compound & symmetry & case & functional & result \\
\hline
CsNaH2O2 & Pm & neutral O vacancy (6-fold site), 48-atom cell & MS2 & theoretical widest gap near the Fermi level 2.422 eV; theoretical gap between filled and empty levels 2.422 eV \\
WIrO$_{4}$(100) & P-42$_{1}$m & 4.6 Å film & DFT (LDA) & density of states within about 0.2 eV of the Fermi level 0.783 states/eV per atom \\